Calculated properties

YAG (yttrium aluminum garnet), oxygen-site phosphorus (P_O); r2SCAN; unpaired electrons (charge +7): 0.0
Ge4Se3S in P-1, Co on Ge's site, an ordered alloy, on the 2i site with 1 S + 2 Se neighbours at a mean 2.53 Å; DD-RSH-CAM (remark: this charge state isn't settled); distance from the Co atom to its nearest neighbour, S (charge 0): 2.38 Å; displacement of the Co atom from the lattice site (charge 0): 0.60 Å; distance from the Co atom to its nearest neighbour, S (charge -1): 2.44 Å; displacement of the Co atom from the lattice site (charge -1): 0.48 Å; distance from the Co atom to its nearest neighbour, S (charge -2): 2.44 Å; displacement of the Co atom from the lattice site (charge -2): 0.37 Å